First-principles data

compound; system; functional; result
aqueous-phase [TaF2(OH)3(H2O)]; octahedral structure, 2S + 1 = 1; B3LYP-D4/C-PCM with 12 explicit outer waters; "mean length of the Ta–F bonds 1.964 Å; d_avg(Ta–OH) 1.935 Å; d_avg(Ta–OH₂) 2.192 Å; H-bond count with outer waters (solute as donor) 5; nHB accepted from outer-shell waters 3"
aqueous [TaOF4(OH)]²⁻; octahedral, singlet; B3LYP-D4/C-PCM with 12 explicit outer waters; "mean length of the Ta–F bonds 2.019 Å; average Ta–O(oxo) bond length 1.800 Å; d_avg(Ta–OH) 1.974 Å; H-bond count with outer waters (solute as donor) 1; nHB accepted from outer-shell waters 9"